DFT results

Crystal  Case  Theory  Remark  Adiabatic ionization energy [eV]
gaseous Mo(allyl)3  name: tris(allyl)molybdenum  PBE0-D3(BJ)//ωB97X-D3(BJ)  not checked against measurements; a ground state's spin is unsure  6.36
gaseous CoCl(NH2)  name: amidochlorocobalt  CCSD(T)//ωB97X-D3(BJ)  not checked against measurements; a ground state's spin is unsure  9.29